Computed values

crystal; space group; case; theory; remark; result
baddeleyite-type hafnium dioxide; -; Hᵢ center, charge -1, no free-carrier scattering, 1e20 defects/cm³, averaged over directions; PBEsol (partly with r2SCAN force constants) + T-matrix and Boltzmann transport; "the same calculation in r2SCAN missed its lab check on dopants that give free carriers; the defect's scattering is probably a little low; the host's anharmonic force constants fit less well than usual"; "phonon thermal conductivity at 300 K with mean free paths limited to 20 nm by boundary scattering 4.86 W/m-K; phonon thermal conductivity at 300 K with mean free paths limited to 100 nm by boundary scattering 7.40 W/m-K; phonon thermal conductivity at 300 K with mean free paths limited to 1000 nm by boundary scattering 10.2 W/m-K"
4H-silicon carbide; P6₃mc; (N_C–Cl_C) defect complex, 4H polytype, charge 0, on the C site with 4 Si at 1.88 to 1.90 Å, atom: Si with 1 N at 1.78 Å, 2 C at 1.88 Å and 1 Si at 2.33 Å, 1.8 Å from the defect; r2SCAN; -; "Si Bader charge q (ground state) 2.00 e; Si Bader charge variation ΔQ with respect to the perfect lattice -0.74 e"
a single Mo adatom at a close-packed step, with Ru in every second site of its edge, of Mo(110); -; -; PBEsol; "the same calculation in r2SCAN+rVV10 missed its lab check on metal adatoms; the added element's arrangement is assumed"; adsorption energy of the adatom attached to the step from the lower terrace, free-atom reference (negative = bound) -6.496 eV
a-InGaZnO₄ (low density, 4.75 g/cc); -; "O atom (bonded to 2 In and 1 Zn; 3.42 Å from the defect) at an O vacancy holding one H (charge +1; as H on metal; the missing O was bonded to 2 In and 1 Ga; nearest metals Ga at 1.7 Å, In at 2.1 Å, Zn at 3.3 Å, In at 3.4 Å and In at 3.6 Å)"; r2SCAN; "such values missed their lab check; a learned potential made the glass; includes a lasting rearrangement of the glass"; "electric quadrupole coupling constant C_Q of the O-17 nucleus 4.47 MHz; η (EFG) 0.46"